First-principles data

According to r2SCAN meta-GGA, Pt10Ag7GaB2 (Cm) has a bulk modulus of 166 GPa.